Simulation summary

* amorphous InGaZnO4 (cooled at 3 K/ps), Zn atom (bonded to 4 O at 1.92 to 2.02 Å), defect-free, quenched sample 3: HSE06 on r2SCAN geometries (remark: such values missed their lab check; a learned potential made the glass) ⁶⁷Zn C_Q 25.9 MHz
* amorphous mixed oxide of indium, gallium and zinc in the atomic proportions 1:1:4, Zn atom (bonded to 4 O and 1 H; to 4 O without the defect; 2.23 Å from the defect) at an O vacancy holding one H (charge -1; as H on metal; the missing O was bonded to 1 In and 3 Zn; nearest metals Zn at 1.6 Å, Zn at 1.8 Å, In at 2.0 Å, Zn at 2.1 Å and Zn at 3.5 Å): LAK on r2SCAN geometries (remark: such values missed their lab check; a learned potential made the glass; it may ionize in a larger cell; metals trap two of the electrons, and in HSE06 such forms are almost never as stable as charge +1) ⁶⁷Zn C_Q -20.0 MHz
* amorphous mixed oxide of indium, gallium and zinc in the atomic proportions 5:1:6, Zn atom (bonded to 4 O; 2.51 Å from the defect) at interstitial H (charge +1; as a hydroxyl; nearest metals Zn at 2.5 Å, Zn at 2.6 Å, In at 2.6 Å, In at 2.6 Å and In at 2.8 Å): r2SCAN meta-GGA (remark: such values missed their lab check; a learned potential made the glass) ⁶⁷Zn C_Q -13.4 MHz, EFG asymmetry parameter η 0.38
* amorphous mixed oxide of indium, gallium and zinc in the atomic proportions 1:2:1, Zn atom (bonded to 4 O; to 5 O without the defect; 2.42 Å from the defect) at an O vacancy holding two H (charge 0; as two H on metals; the missing O was bonded to 1 In, 2 Ga and 1 Zn; nearest metals Ga at 1.8 Å, Ga at 2.1 Å, In at 2.1 Å, Zn at 2.6 Å and Zn at 3.6 Å): LAK on r2SCAN geometries (remark: such values missed their lab check; a learned potential made the glass) ⁶⁷Zn C_Q 25.8 MHz
* amorphous mixed oxide of indium, gallium and zinc in the atomic proportions 3:1:2, Zn atom (bonded to 5 O; 3.13 Å from the defect) at interstitial H (charge -1; as a hydroxyl; nearest metals Ga at 2.3 Å, In at 2.7 Å, In at 2.7 Å, Zn at 3.1 Å and In at 3.2 Å): r2SCAN meta-GGA (remark: such values missed their lab check; a learned potential made the glass; metals trap two of the electrons, and in HSE06 such forms are almost never as stable as charge +1; includes a lasting rearrangement of the glass) ⁶⁷Zn C_Q 13.3 MHz, EFG asymmetry parameter η 0.13
* amorphous Ga-Zn oxide (Ga:Zn = 1:2), Zn atom (bonded to 4 O; 3.10 Å from the defect) at interstitial H (charge -1; as H on metal; nearest metals Zn at 1.7 Å, Zn at 1.7 Å, Zn at 2.8 Å, Ga at 2.8 Å and Zn at 3.1 Å): r2SCAN meta-GGA (remark: such values missed their lab check; a learned potential made the glass; usually not the lowest form at this charge) ⁶⁷Zn C_Q -24.1 MHz, EFG asymmetry parameter η 0.73
* amorphous In-Zn oxide (In:Zn = 1:3), Zn atom (bonded to 4 O; 3.84 Å from the defect) at interstitial H (charge -1; as H on metal; nearest metals Zn at 1.6 Å, Zn at 1.8 Å, In at 2.2 Å, Zn at 2.6 Å and Zn at 3.4 Å): r2SCAN meta-GGA (remark: such values missed their lab check; a learned potential made the glass; usually not the lowest form at this charge; includes a lasting rearrangement of the glass) ⁶⁷Zn C_Q 12.0 MHz, EFG asymmetry parameter η 0.67
* amorphous In-Zn mixed oxide with a molar In-to-Zn ratio of 1:1, Zn atom (bonded to 4 O; 3.48 Å from the defect) at an O vacancy holding two H (charge 0; as two H on metals; the missing O was bonded to 3 In and 1 Zn; nearest metals Zn at 1.9 Å, In at 2.1 Å, In at 2.2 Å, In at 2.7 Å and Zn at 3.2 Å): r2SCAN meta-GGA (remark: such values missed their lab check; a learned potential made the glass) ⁶⁷Zn C_Q 16.5 MHz, EFG asymmetry parameter η 0.66
* amorphous mixed oxide of indium, gallium and zinc in the atomic proportions 2:1:3, Zn atom (bonded to 4 O; 3.04 Å from the defect) at interstitial H (charge +1; as a hydroxyl; nearest metals In at 2.3 Å, Zn at 2.5 Å, In at 2.6 Å, Zn at 3.0 Å and In at 3.1 Å): r2SCAN meta-GGA (remark: such values missed their lab check; a learned potential made the glass; the sign means little, as η is near 1) ⁶⁷Zn C_Q 22.1 MHz, EFG asymmetry parameter η 0.95
* amorphous mixed oxide of indium, gallium and zinc in the atomic proportions 1:1:2, Zn atom (bonded to 4 O at 1.90 to 2.13 Å), no defects, quench #5: HSE06 on r2SCAN geometries (remark: such values missed their lab check; a learned potential made the glass; the sign means little, as η is near 1) ⁶⁷Zn C_Q 27.6 MHz
* amorphous mixed oxide of indium, gallium and zinc in the atomic proportions 1:3:2, Zn atom (bonded to 4 O; 3.55 Å from the defect) at an O vacancy holding two H (charge +2; as one H on metal and a hydroxyl; the missing O was bonded to 2 Ga and 1 Zn; nearest metals Ga at 1.9 Å, Ga at 2.0 Å, Zn at 2.9 Å, Ga at 3.3 Å and Ga at 3.3 Å): HSE06 on r2SCAN geometries (remark: such values missed their lab check; a learned potential made the glass) ⁶⁷Zn C_Q -35.4 MHz
* amorphous mixed oxide of indium, gallium and zinc in the atomic proportions 1:3:6, Zn atom (bonded to 4 O; 4.00 Å from the defect) at interstitial H (charge +1; as a hydroxyl; nearest metals Zn at 2.4 Å, Zn at 2.5 Å, Zn at 2.5 Å, Zn at 2.6 Å and Ga at 2.8 Å): HSE06 on r2SCAN geometries (remark: such values missed their lab check; a learned potential made the glass) ⁶⁷Zn C_Q 37.2 MHz
* amorphous mixed oxide of indium, gallium and zinc in the atomic proportions 4:2:3, Zn atom (bonded to 5 O at 1.96 to 2.34 Å), no defects, quench #2: HSE06 on r2SCAN geometries (remark: such values missed their lab check; a learned potential made the glass) ⁶⁷Zn C_Q -14.7 MHz
* amorphous In-Ga-Zn oxide (In:Ga:Zn = 2:1:1), Zn atom (neighbours O at 1.88, 2.04, 2.18 and 2.21 Å; H at 1.93 Å; nearest metal Ga at 2.85 Å; 1.93 Å from the defect) at an O vacancy holding one H (charge +1; as H on metal; the missing O was bonded to 2 In and 2 Zn; nearest metals Zn at 2.0 Å, In at 2.2 Å, In at 2.2 Å, Zn at 2.5 Å and Zn at 3.5 Å): HSE06 on r2SCAN geometries (remark: such values missed their lab check; a learned potential made the glass; the sign means little, as η is near 1) ⁶⁷Zn C_Q -33.2 MHz, EFG asymmetry parameter η 0.85
* amorphous In-Ga-Zn oxide (In:Ga:Zn = 2:1:2), Zn atom (neighbours O at 1.94, 2.06 and 2.12 Å; H at 1.54 Å; nearest metal Zn at 2.95 Å; 1.54 Å from the defect) at interstitial H (charge -1; as H on metal; nearest metals Zn at 1.5 Å, Zn at 1.9 Å, Zn at 2.3 Å, In at 2.7 Å and Zn at 3.3 Å): r2SCAN meta-GGA (remark: such values missed their lab check; a learned potential made the glass; usually not the lowest form at this charge; includes a lasting rearrangement of the glass) ⁶⁷Zn C_Q -37.5 MHz, EFG asymmetry parameter η 0.55